crystal	symmetry	system	method	remark	result
In4PTe3	Pm-3m	-	DFT-HSE06	-	density of states within about 0.4 eV of the Fermi level 0.279 states/eV per atom
ZrScP2	#12	-	DFT-PBEsol	-	density of states within about 0.4 eV of the Fermi level 0.362 states/eV per atom; highest zone-centre vibration of the computed cell 354.3 cm⁻¹
AlB2-type HfB2	-	-	HSE12s+SOC	-	density of states within about 0.4 eV of the Fermi level 0.087 states/eV per atom
V4Zr3HfGe4	#107	-	DFT (LDA)	-	density of states within about 0.4 eV of the Fermi level 0.513 states/eV per atom
LiSc2	#11	-	mBEEF	-	density of states within about 0.4 eV of the Fermi level 1.250 states/eV per atom
Mo3SnS2Se6	#156	-	vdW-DF-cx+SOC	-	density of states within about 0.4 eV of the Fermi level 0.190 states/eV per atom
Bi7AlGa6	#160	fixed Ga6AlSb7 cell	r2SCAN+D4	-	density of states within about 0.4 eV of the Fermi level 0.050 states/eV per atom
BiInY6O2	#225	-	DFT-HSE06	-	density of states within about 0.4 eV of the Fermi level 0.735 states/eV per atom; highest zone-centre vibration of the computed cell 359.0 cm⁻¹; energy of mixing from Y3InO and Y3BiO in the Pm-3m structure 5.094 meV/atom
Bi2VO5	Cmc21	-	DFT (LDA)	-	density of states within about 0.4 eV of the Fermi level 0.340 states/eV per atom; spin polarisation near the Fermi level 19.68 %; largest spin moment on one atom 0.395 μB
SrYAl4	F-43m	-	DFT-HSE06	-	density of states within about 0.4 eV of the Fermi level 0.451 states/eV per atom
Zn2Ag4CaSr5	#12	external pressure of 8 GPa	AM05	-	density of states within about 0.4 eV of the Fermi level 0.676 states/eV per atom
cubic perovskite NbBaO3	#221	-	HISS	-	density of states within about 0.4 eV of the Fermi level 0.212 states/eV per atom
VZr5N6	#164	-	DFT-r2SCAN	not the ground state; doubtful	density of states within about 0.4 eV of the Fermi level 0.459 states/eV per atom
HfTi4S4Se6	P3m1	-3.6% uniaxial strain along [1-100]	HSE06+D3(BJ)	-	density of states within about 0.4 eV of the Fermi level 0.167 states/eV per atom; energy relative to the unstrained cell 11.62 meV/atom; uniaxial stress, positive in tension -5.071 GPa
SbRuO3	#161	fixed SbCrO3 cell	PBEsol+SOC	-	density of states within about 0.4 eV of the Fermi level 0.550 states/eV per atom
Sr6Ir3Zn2Cd	Cm	-	HISS	-	density of states within about 0.4 eV of the Fermi level 0.506 states/eV per atom; energy of mixing from Sr2IrZn and Sr2IrCd in the R3m structure -0.413 meV/atom